DFT results

Q: What does r2SCAN+rVV10 give for the band of the symmetric N-H stretch of weakly hydrogen-bonded NH2 bonded to Si (one mode per cell) at the reacting site after the step N-H* + MoO2Cl2 → N-MoO2Cl* + HCl on Si(100)-(2×1), with one NH2 and one H on each dimer, and every NH2 on the same side of the row (1.2 nm² cell) (remark: the product may have lower forms)?
A: The harmonic normal-mode frequency is 3505 cm-1 and the harmonic wavenumber after deuteration (H → D) is 2533 cm-1.

Task: estimate the rev-vdW-DF2 result for the band of the bend of CH bonded to two C (the 4th highest in wavenumber of 6 such; 2 modes per cell) at the reacting site after the step O-H* + SiPh(OMe)3 → O-SiPh(OMe)2* + MeOH on amorphous SiO$_{2}$ with 4.1 OH/nm² (lateral cell size 1.5 nm²) (remark: such values missed their lab check in r2SCAN+rVV10; one small patch, and a learned potential made the glass; the product may have lower forms).
Answer: intensity-weighted average harmonic wavenumber 991 cm-1